crystal, space group, case, theory, remark, result
ScRbTe2, R-3m, -, PET-OMat-S (machine-learned potential), -, C44 18.54 GPa; Poisson's ratio from the Hill-averaged bulk and shear moduli 0.248; longitudinal wave speed c_L in a polycrystal 3.377 km/s; transverse elastic wave velocity in the polycrystal 1.954 km/s; Debye temperature (elastic) 197.8 K
Ga3RhBa, I4mm, -, AM05, -, density of states N(E) averaged over approximately E_F ± 0.2 eV 0.614 states/eV per atom
AuIrV6, Pm-3, -, PBEsol, -, Poisson's ratio from the Hill-averaged bulk and shear moduli 0.301; longitudinal wave speed c_L in a polycrystal 5.952 km/s; transverse elastic wave velocity in the polycrystal 3.176 km/s; Debye temperature (elastic) 443.2 K
CsKSb2STe2Se, P1, -, TPSS, doubtful: it includes the strain energy of another functional's geometry, formation energy referenced to the P1 phases of K2Sb2STe2Se and Cs2Sb2STe2Se -3.093 meV per atom
SiBr2Cl, C2/m, at p = 1.5 GPa, HSE06+D3, -, cell volume per atom 30 Å3/atom
magnesium metaphosphate (MgP2O6), P-31m, -, HSE06, -, lowest zone-center optical phonon frequency (negative if imaginary) 277.8 1/cm
HgCd5Se4Te2, P3m1, -, PBEsol, -, C44 11.85 GPa; Poisson's ratio from the Hill-averaged bulk and shear moduli 0.367; longitudinal wave speed c_L in a polycrystal 3.275 km/s; transverse elastic wave velocity in the polycrystal 1.502 km/s; Debye temperature (elastic) 161.8 K
Hg2Cd2Mg2Te5S, C2, -, PBEsol, -, calculated energy gap 0.5 eV
Zn2Co2Ge, P-3m1, -2.4% uniaxial deformation along [11-20], optPBE-vdW, -, cell volume per atom 14 Å3/atom
SnCu4Te4, I-42m, -, BLYP, -, density of states N(E) averaged over approximately E_F ± 0.2 eV 0.436 states/eV per atom
AlIn3P3As, Pmm2, using the Ga3AlP3As cell parameters, LDA, -, calculated direct band gap 1.291 eV
AuCu2La4Ge, Pmm2, -, MACE-MPA-0 (machine-learned potential), -, transverse elastic wave velocity in the polycrystal 1.248 km/s; Debye temperature (elastic) 140.4 K